| crystal | symmetry | method | remark | mixing energy relative to ZnGaAlS4 and ZnGaAlO4 in the I-4 structure [meV atom⁻¹] |
|---|---|---|---|---|
| ZnGaAlS2O2 | C2, No. 5 | PBEsol+D3(BJ) | doubtful: it includes the strain energy of another functional's geometry | 60.53 |
| ZnGaAlS3O | P1, No. 1 | PBEsol+D3(BJ) | doubtful: it includes the strain energy of another functional's geometry | 33.23 |